Calculated properties

DD-r2SCANH with spin-orbit coupling gives elpasolite Cs2KYF6 a calculated E_gap of 12.19 eV. HSE06 gives YbI2 (P63mc) a calculated minimum direct energy gap of 3.11 eV. r2SCAN linear response gives β-TiCl3 (P63/mcm) a θ_CW (linear response) of -549 K and a mean-field T_N from linear-response exchange constants of 726 K. r2SCAN+rVV10 gives Cs2LiI3 (Cmcm) a total magnetic moment per atom of 0.00 μB/atom. an independent-particle absorption spectrum (r2SCAN+D4, shifted to HSE06's gap) predicts that Zn2GaSbN4 (Pmn21) (gap: HSE06, wavelength: 589, thickness: 500) has a calculated absorption onset relative to the band gap of 0.07 eV, a difference in optical absorption threshold between polarizations of 0.21 eV, an α(589 nm) of 3.69 per μm, a photovoltaic efficiency limit for an absorber thickness of 500 nm of 23.8 %, a real refractive index (589 nm) of 2.67 and a Δn(589 nm) of 0.153. r2SCAN+rVV10 gives CsPbCo2O6 (P312) a total magnetic moment per atom of 0.00 μB/atom. r²SCAN predicts that MnNi7H2 (Fm-3m) has a formation energy from the elements of -0.04 eV atom⁻¹. r2SCAN+rVV10 predicts that RbInBr2 (Pnma) has a mean atomic volume of 35.0 Å3/atom.